{"compound": "IrSc₆Zn₅", "space_group": "No. 65", "method": "r2SCAN", "ε″ (interband, 3 eV)": 11, "ε″ (interband, 5 eV)": 9.7}
{"compound": "BaGa₄Pt₂Rh", "space_group": "No. 166", "method": "r2SCAN", "ε″ (interband, 3 eV)": 8.1, "ε″ (interband, 5 eV)": 7.4}